{"formula": "Ga2MgO6Te", "sg": "C2/c, No. 15", "xc": "r²SCAN", "pressure coefficient of the band gap dE_g/dP [meV/GPa]": 17.2, "calculated dE_g/d ln V [eV]": -1.77, "calculated direct-gap volume deformation potential a_V [eV]": -1.30, "modulus of hydrostatic compression [GPa]": 103}
{"formula": "Bi4As2Se3", "sg": "P-3m1", "xc": "r2SCAN+rVV10", "pressure coefficient of the band gap dE_g/dP [meV/GPa]": -142, "calculated dE_g/d ln V [eV]": 5.66, "calculated direct-gap volume deformation potential a_V [eV]": 5.66, "modulus of hydrostatic compression [GPa]": 39.8}
{"formula": "Ba2CaF12Mg3", "sg": "R-3m, No. 166", "xc": "r²SCAN", "pressure coefficient of the band gap dE_g/dP [meV/GPa]": 84.3, "calculated dE_g/d ln V [eV]": -5.86, "calculated direct-gap volume deformation potential a_V [eV]": -5.53, "modulus of hydrostatic compression [GPa]": 69.4}
{"formula": "Co3O14P4Pb", "sg": "P21/c, No. 14", "xc": "r2SCAN+U", "pressure coefficient of the band gap dE_g/dP [meV/GPa]": -12.6, "calculated dE_g/d ln V [eV]": 1.24, "calculated direct-gap volume deformation potential a_V [eV]": 1.15, "d(log moment)/d(log volume)": 0.01, "modulus of hydrostatic compression [GPa]": 98.0}
{"formula": "beta-C2H2CaO4", "xc": "r2SCAN+rVV10", "pressure coefficient of the band gap dE_g/dP [meV/GPa]": -52.7, "calculated dE_g/d ln V [eV]": 1.72, "calculated direct-gap volume deformation potential a_V [eV]": 1.23, "modulus of hydrostatic compression [GPa]": 32.6}
{"formula": "Cl3Na2O12Te4Y3", "sg": "C2/c, No. 15", "xc": "r²SCAN", "pressure coefficient of the band gap dE_g/dP [meV/GPa]": 6.5, "calculated dE_g/d ln V [eV]": -0.31, "calculated direct-gap volume deformation potential a_V [eV]": -0.31, "modulus of hydrostatic compression [GPa]": 48.0}
{"formula": "BaYAgSe3", "sg": "P21/m", "xc": "r2SCAN+rVV10", "pressure coefficient of the band gap dE_g/dP [meV/GPa]": -37.7, "calculated dE_g/d ln V [eV]": 1.70, "calculated direct-gap volume deformation potential a_V [eV]": 1.04, "modulus of hydrostatic compression [GPa]": 45.2}
{"formula": "CuS2O6F2", "sg": "P-1", "xc": "r2SCAN+rVV10", "pressure coefficient of the band gap dE_g/dP [meV/GPa]": -35.6, "calculated dE_g/d ln V [eV]": 0.80, "calculated direct-gap volume deformation potential a_V [eV]": 0.77, "d(log moment)/d(log volume)": 0.01, "modulus of hydrostatic compression [GPa]": 22.4}
{"formula": "SrAgScSe3", "sg": "P21/m", "xc": "r²SCAN", "pressure coefficient of the band gap dE_g/dP [meV/GPa]": -28.9, "calculated dE_g/d ln V [eV]": 1.40, "calculated direct-gap volume deformation potential a_V [eV]": 0.89, "modulus of hydrostatic compression [GPa]": 48.5}
{"formula": "KSc(C2O4)2·2H2O", "sg": "P6222, No. 180", "xc": "r2SCAN+rVV10", "pressure coefficient of the band gap dE_g/dP [meV/GPa]": 21.6, "calculated dE_g/d ln V [eV]": -1.00, "calculated direct-gap volume deformation potential a_V [eV]": -0.17, "modulus of hydrostatic compression [GPa]": 46.4}
{"formula": "AuIn5Te8", "sg": "C2, No. 5", "xc": "r2SCAN+rVV10", "pressure coefficient of the band gap dE_g/dP [meV/GPa]": 15.8, "calculated dE_g/d ln V [eV]": -0.47, "calculated direct-gap volume deformation potential a_V [eV]": -0.47, "modulus of hydrostatic compression [GPa]": 29.8}
{"formula": "Ti2O(PO4)2", "sg": "C2/m", "xc": "r²SCAN", "pressure coefficient of the band gap dE_g/dP [meV/GPa]": 19.3, "calculated dE_g/d ln V [eV]": -1.68, "calculated direct-gap volume deformation potential a_V [eV]": -0.21, "modulus of hydrostatic compression [GPa]": 87.1}
{"formula": "As2O8SrV", "sg": "C2/m, No. 12", "xc": "r2SCAN+U", "pressure coefficient of the band gap dE_g/dP [meV/GPa]": -9.3, "calculated dE_g/d ln V [eV]": 0.53, "calculated direct-gap volume deformation potential a_V [eV]": 0.23, "d(log moment)/d(log volume)": 0.19, "modulus of hydrostatic compression [GPa]": 56.6}
{"formula": "C18H22Br4Hg2S2", "sg": "P-1", "xc": "r2SCAN+rVV10", "pressure coefficient of the band gap dE_g/dP [meV/GPa]": -43.6, "calculated dE_g/d ln V [eV]": 0.56, "calculated direct-gap volume deformation potential a_V [eV]": 0.47, "modulus of hydrostatic compression [GPa]": 12.8}
{"formula": "C16H16", "sg": "P-4n2, No. 118", "xc": "r2SCAN+rVV10", "pressure coefficient of the band gap dE_g/dP [meV/GPa]": -96.5, "calculated dE_g/d ln V [eV]": 1.30, "calculated direct-gap volume deformation potential a_V [eV]": 1.61, "modulus of hydrostatic compression [GPa]": 13.5}
{"formula": "Ca2Ge3O8", "sg": "C2/m, No. 12", "xc": "r²SCAN", "pressure coefficient of the band gap dE_g/dP [meV/GPa]": 49.5, "calculated dE_g/d ln V [eV]": -7.26, "calculated direct-gap volume deformation potential a_V [eV]": -7.85, "modulus of hydrostatic compression [GPa]": 147}
{"formula": "Hf7O16Sr2", "sg": "R-3, No. 148", "xc": "r²SCAN", "pressure coefficient of the band gap dE_g/dP [meV/GPa]": 14.7, "calculated dE_g/d ln V [eV]": -2.90, "modulus of hydrostatic compression [GPa]": 198}
{"formula": "F3Sb", "sg": "P4/nmm, No. 129", "xc": "r2SCAN+rVV10", "pressure coefficient of the band gap dE_g/dP [meV/GPa]": -115, "calculated dE_g/d ln V [eV]": 2.12, "calculated direct-gap volume deformation potential a_V [eV]": 2.12, "modulus of hydrostatic compression [GPa]": 18.5}
{"formula": "LaMn3O12Sc4", "sg": "Im-3, No. 204", "xc": "r2SCAN+U", "pressure coefficient of the band gap dE_g/dP [meV/GPa]": 19.3, "calculated dE_g/d ln V [eV]": -3.64, "calculated direct-gap volume deformation potential a_V [eV]": -3.64, "d(log moment)/d(log volume)": 0.28, "modulus of hydrostatic compression [GPa]": 189}
{"formula": "MnZrF6·5H2O", "sg": "C2, No. 5", "xc": "r2SCAN+U+rVV10", "pressure coefficient of the band gap dE_g/dP [meV/GPa]": -120, "calculated dE_g/d ln V [eV]": 4.78, "calculated direct-gap volume deformation potential a_V [eV]": 4.75, "d(log moment)/d(log volume)": 0.01, "modulus of hydrostatic compression [GPa]": 40.0}
{"formula": "Na2Si3O7·H2O", "sg": "P21/c, No. 14", "xc": "r²SCAN", "pressure coefficient of the band gap dE_g/dP [meV/GPa]": 74.5, "calculated dE_g/d ln V [eV]": -3.09, "calculated direct-gap volume deformation potential a_V [eV]": -2.85, "modulus of hydrostatic compression [GPa]": 41.4}
{"formula": "C4CuK3N4", "sg": "R3c, No. 161", "xc": "r²SCAN", "pressure coefficient of the band gap dE_g/dP [meV/GPa]": -60.8, "calculated dE_g/d ln V [eV]": 1.10, "calculated direct-gap volume deformation potential a_V [eV]": 1.29, "modulus of hydrostatic compression [GPa]": 18.1}
{"formula": "O5SeV", "sg": "C2/c, No. 15", "xc": "r²SCAN", "pressure coefficient of the band gap dE_g/dP [meV/GPa]": -2.0, "calculated dE_g/d ln V [eV]": 0.12, "calculated direct-gap volume deformation potential a_V [eV]": 0.12, "d(log moment)/d(log volume)": 0.18, "modulus of hydrostatic compression [GPa]": 57.3}
{"formula": "CdZnS2", "sg": "P3m1", "xc": "r²SCAN", "pressure coefficient of the band gap dE_g/dP [meV/GPa]": 36.6, "calculated dE_g/d ln V [eV]": -2.42, "calculated direct-gap volume deformation potential a_V [eV]": -2.42, "modulus of hydrostatic compression [GPa]": 66.2, "lab value": "Cd0.5Zn0.5S (alloy): pressure slope of the gap 53 meV/GPa"}